Computed values

compound & case & functional & remark & result \\
\hline
a-In-Ga-O (cation ratio In:Ga = 2:1) & Ga atom (bonded to 5 O; 3.49 Å from the defect) at interstitial H (charge -1; as a hydroxyl; nearest metals In at 2.6 Å, In at 2.8 Å, In at 2.8 Å, In at 2.8 Å and Ga at 2.8 Å) & HSE06 on r2SCAN geometries & such values missed their lab check; a learned potential made the glass; metals trap two of the electrons, and in HSE06 such forms are almost never as stable as charge +1; includes a lasting rearrangement of the glass & C_Q(⁷¹Ga) -23.2 MHz \\
amorphous oxide with a metal composition of In:Ga:Zn = 1:1:2 & Ga atom (bonded to 4 O; 3.51 Å from the defect) at an O vacancy (charge 0; the missing O was bonded to 2 Ga and 1 Zn; nearest metals Zn at 1.5 Å, Ga at 1.8 Å, Ga at 2.1 Å, Zn at 3.1 Å and Zn at 3.3 Å) & r²SCAN & such values missed their lab check; a learned potential made the glass; includes a lasting rearrangement of the glass & C_Q(⁷¹Ga) -21.6 MHz; electric-field-gradient (EFG) asymmetry η 0.47 \\
amorphous oxide with a metal composition of In:Ga:Zn = 2:3:1 & Ga atom (bonded to 4 O; 2.95 Å from the defect) at interstitial H (charge -1; as a hydroxyl; nearest metals Ga at 2.3 Å, In at 2.8 Å, In at 2.8 Å, In at 2.9 Å and Ga at 2.9 Å) & LAK on r2SCAN geometries & such values missed their lab check; a learned potential made the glass; metals trap two of the electrons, and in HSE06 such forms are almost never as stable as charge +1; includes a lasting rearrangement of the glass & C_Q(⁷¹Ga) 14.0 MHz \\
a-In-Ga-O (cation ratio In:Ga = 1:2) & Ga atom (bonded to 5 O; 2.86 Å from the defect) at an O vacancy holding one H (charge +1; as H on metal; the missing O was bonded to 3 Ga; nearest metals Ga at 1.9 Å, Ga at 1.9 Å, Ga at 2.6 Å, In at 3.2 Å and Ga at 3.3 Å) & LAK on r2SCAN geometries & such values missed their lab check; a learned potential made the glass & C_Q(⁷¹Ga) 16.1 MHz \\
amorphous In-Ga oxide (In:Ga = 1:5) & Ga atom (bonded to 4 O at 1.82 to 1.89 Å), defect-free, quenched sample 3 & HSE06 on r2SCAN geometries & such values missed their lab check; a learned potential made the glass & C_Q(⁷¹Ga) -19.1 MHz \\
amorphous Ga-Zn oxide (Ga:Zn = 5:1) & Ga atom (bonded to 4 O; 3.37 Å from the defect) at an O vacancy holding one H (charge +1; as H on metal; the missing O was bonded to 2 Ga and 1 Zn; nearest metals Ga at 1.8 Å, Ga at 2.2 Å, Zn at 2.4 Å, Ga at 2.9 Å and Ga at 3.1 Å) & r²SCAN & such values missed their lab check; a learned potential made the glass & C_Q(⁷¹Ga) -23.2 MHz; electric-field-gradient (EFG) asymmetry η 0.66 \\
a-Ga-Zn-O (cation ratio Ga:Zn = 1:1) & Ga atom (bonded to 4 O; 3.54 Å from the defect) at an O vacancy holding one H (charge +1; as H on metal; the missing O was bonded to 1 Ga and 2 Zn; nearest metals Zn at 1.6 Å, Zn at 1.9 Å, Ga at 2.8 Å, Ga at 3.2 Å and Ga at 3.4 Å) & r²SCAN & such values missed their lab check; a learned potential made the glass; includes a lasting rearrangement of the glass & C_Q(⁷¹Ga) -13.9 MHz; electric-field-gradient (EFG) asymmetry η 0.55 \\
a-In-Ga-O (cation ratio In:Ga = 1:1) & Ga atom (bonded to 5 O; 2.65 Å from the defect) at interstitial H (charge -1; as a hydroxyl; nearest metals Ga at 2.3 Å, Ga at 2.6 Å, In at 2.6 Å, Ga at 2.6 Å and In at 2.7 Å) & HSE06 on r2SCAN geometries & such values missed their lab check; a learned potential made the glass; metals trap two of the electrons, and in HSE06 such forms are almost never as stable as charge +1; includes a lasting rearrangement of the glass & C_Q(⁷¹Ga) 12.9 MHz \\
amorphous oxide with a metal composition of In:Ga:Zn = 1:4:1 & Ga atom (bonded to 5 O; 2.72 Å from the defect) at interstitial H (charge -1; as a hydroxyl; nearest metals Ga at 2.5 Å, Ga at 2.5 Å, Ga at 2.7 Å, Ga at 2.9 Å and Zn at 2.9 Å) & r²SCAN & such values missed their lab check; a learned potential made the glass; metals trap two of the electrons, and in HSE06 such forms are almost never as stable as charge +1; includes a lasting rearrangement of the glass & C_Q(⁷¹Ga) -13.5 MHz; electric-field-gradient (EFG) asymmetry η 0.84 \\
amorphous InGaZnO4 of low density (5.53 g/cm³) & Ga atom (bonded to 4 O; 3.80 Å from the defect) at interstitial H (charge +1; as a hydroxyl; nearest metals In at 2.7 Å, In at 2.8 Å, In at 3.0 Å, Ga at 3.2 Å and Ga at 3.3 Å) & HSE06 on r2SCAN geometries & such values missed their lab check; a learned potential made the glass; includes a lasting rearrangement of the glass & C_Q(⁷¹Ga) 15.2 MHz \\
amorphous Ga-Zn oxide (Ga:Zn = 2:1) & Ga atom (bonded to 4 O; 2.94 Å from the defect) at interstitial H (charge +1; as a hydroxyl; nearest metals Ga at 2.3 Å, Zn at 2.5 Å, Zn at 2.5 Å, Ga at 2.9 Å and Ga at 3.1 Å) & LAK on r2SCAN geometries & such values missed their lab check; a learned potential made the glass & C_Q(⁷¹Ga) -8.1 MHz \\
a-Ga-Zn-O (cation ratio Ga:Zn = 1:2) & Ga atom (bonded to 4 O at 1.81 to 1.92 Å), defect-free, quenched sample 7 & r²SCAN & such values missed their lab check; a learned potential made the glass & C_Q(⁷¹Ga) -17.7 MHz; electric-field-gradient (EFG) asymmetry η 0.53 \\